When a N–vacancy defect pair (N_i–v_Al) in CuAl in C2/m, No. 12 (V_Al on Wyckoff 4i with nearest neighbor Cu at 2.50 Å, β = 125°) is calculated with DFT (PBEsol) (remark: not checked against measurements; a lower pair with a displaced host atom isn't counted; only metastable, as the same atoms are lower as a pair), the formation energy relative to that of N's most stable site (extreme Cu-rich limit, where a native defect costs no energy) is 1.77 eV, the formation energy relative to that of N's most stable site (extreme Al-rich limit, where a native defect costs no energy) is 2.70 eV and the formation energy relative to that of N's most stable site (chemical potentials midway between their two extremes) is 2.24 eV.
We ran DFT (PBEsol) on a N–vacancy defect pair (N_i–v_Si) in titanium disilicide in Cmcm, No. 63 (Si vacancy at Wyckoff 4c, nearest Si neighbor at 2.38 Å) (remark: not checked against measurements) and found that its formation energy relative to that of N's most stable site (extreme Ti-rich limit, where a native defect costs no energy) is 0.00 eV, its formation energy relative to that of N's most stable site (extreme Si-rich limit, where a native defect costs no energy) is 1.78 eV and its formation energy relative to that of N's most stable site (chemical potentials midway between their two extremes) is 0.08 eV.